ordered RbYTe<sub>0.5</sub>Se<sub>1.5</sub> (space group #156) / r2SCAN+rVV10 / mean atomic volume 31.7 Å3/atom
Mn2 Na3 O6 Sb1 (space group #12) / r2SCAN+U / ⟨V<sub>Bader</sub>⟩(Na) 7.9 Å³ / ⟨V<sub>Bader</sub>⟩(Mn) 10.2 Å³ / ⟨V<sub>Bader</sub>⟩(Sb) 9.1 Å³ / ⟨V<sub>Bader</sub>⟩(O) 14.5 Å³